| formula | space group | system | functional | remark | result |
|---|---|---|---|---|---|
| InGaZnO4 (amorphous) | - | O atom (bonded to 1 In and 2 Ga; 3.72 Å from the defect) at an O vacancy (charge 0; the missing O was bonded to 1 In, 2 Ga and 1 Zn; nearest metals In at 1.6 Å, Zn at 2.0 Å, Ga at 2.3 Å, Ga at 2.5 Å and Ga at 2.8 Å) | HSE06 on r²SCAN geometries | such values missed their lab check; a learned potential made the glass | quadrupole coupling C_Q of ¹⁷O 6.20 MHz |
| AlMe3 adsorbed on bare InAs(110) | - | coverage 0.64 per nm², intact | r²SCAN+rVV10 | this method missed its lab check; counts from the monomer, though the vapour can be largely dimers | adsorption energy (negative if bound) -1.25 eV |
| amorphous phase of In-Ga-Zn-O with 3:1:2 cation stoichiometry | - | In atom (with a share of the trapped electrons; neighbours O at 2.10, 2.12, 2.29 and 2.55 Å; nearest metal In at 2.84 Å; 2.72 Å from the defect) at interstitial H (charge -1; as a hydroxyl; nearest metals Ga at 2.4 Å, In at 2.6 Å, Zn at 2.7 Å, In at 2.7 Å and In at 2.9 Å) | r²SCAN ΔSCF | not checked against measurements; a learned potential made the glass; metals trap two of the electrons, and in HSE06 such forms are almost never as stable as charge +1; includes a lasting rearrangement of the glass; without the cell's charged background, about 0.2 eV higher per unit of positive charge | core-level In 3d binding-energy shift (relative to its element's mean in the defect-free film) -0.08 eV |
| Cu | Fm-3m | free-standing 1.07 nm thick (100) film, 6 atomic layers, with 7.8 H atoms/nm² adsorbed in an ordered layer on the top face | r²SCAN | not checked against measurements | adsorption energy per H atom (against ½ H2, negative if bound, without zero-point energy) -0.19 eV |